First-principles data

Q: What does PBE0 give for YCd4O(BO3)3 (space group Cm)?
A: The E_f is -2.12 eV per atom.